Simulation summary

At the r2SCAN+rVV10 level, amorphous Si0.76H0.24 (mass density 2.329 g cm⁻³) (remark: a learned potential made the glass) shows a harmonic lattice specific heat C_V at 500 K of 0.955 J/(g K) and a harmonic lattice specific heat C_V at 600 K of 0.994 J/(g K).
At the HSE06 level, Hf on Ti's site in amorphous TiO2 (remark: this method failed its lab check; a learned potential made the glass) shows a standard deviation of the (+1/0) charge transition level above the VBM across sites of 0.24 eV.
According to r2SCAN+rVV10, amorphous Hf0.74Sc0.26O1.87 (remark: a learned potential made the glass) has a harmonic lattice specific heat C_V at 100 K of 0.128 J/(g K), a harmonic lattice specific heat C_V at 150 K of 0.194 J/(g K), a harmonic lattice specific heat C_V at 200 K of 0.246 J/(g K), a harmonic lattice specific heat C_V at 250 K of 0.284 J/(g K), a harmonic lattice specific heat C_V at 300 K of 0.312 J/(g K) and a harmonic lattice specific heat C_V at 400 K of 0.348 J/(g K).
At the r2SCAN with HSE06's shift level, amorphous Ge37Sb31Se32 (remark: a learned potential made the glass; this method failed a lab check: Tauc gap, between like materials) shows a calculated Tauc band gap of 0.401 eV.
According to r2SCAN, amorphous Si0.78Zr0.22OxNy (N/(N+O) = 0.51) (remark: a learned potential made the glass) has a static dielectric constant ε_0 of 9.319.
According to r2SCAN+rVV10, amorphous Ge0.72Si0.15Bi0.13O1.935 (remark: a learned potential made the glass; the cells have voids) has a harmonic lattice specific heat C_V at 500 K of 0.544 J/(g K) and a harmonic lattice specific heat C_V at 600 K of 0.569 J/(g K).
At the r2SCAN+rVV10 level, amorphous Ga0.95Mg0.05O1.475 (remark: a learned potential made the glass) shows an optical dielectric constant of 3.54 and a static dielectric constant ε_0 of 11.1.
According to r2SCAN+rVV10, amorphous Si70Al30 oxynitride with 26% N (remark: a learned potential made the glass) has an average Al Born effective charge Z* of 2.76 e, an average N Born effective charge Z* of -2.10 e, an average O Born effective charge Z* of -1.77 e and an average Si Born effective charge Z* of 3.18 e.
According to r2SCAN, amorphous B10Co31Fe50W9 (remark: a learned potential made the glass; some cells are partly ordered; this method failed its lab check) has a lattice component of the thermal conductivity at 300 K of 0.79 W/(m·K).
At the r2SCAN+rVV10 level, amorphous C53Si38H9 at 2.538 g/cm³ (remark: a learned potential made the glass) shows a pressure of -6.0 GPa.
According to r2SCAN with HSE06's shift, amorphous Zn0.53Si0.28W0.19O1.66 (remark: a learned potential made the glass) has a calculated Tauc band gap of 4.391 eV and a refractive index (633 nm) of 1.792.
According to r2SCAN, amorphous B20Co75Ni5 (remark: a learned potential made the glass) has a harmonic lattice specific heat C_V at 500 K of 0.478 J/(g K) and a harmonic lattice specific heat C_V at 600 K of 0.486 J/(g K).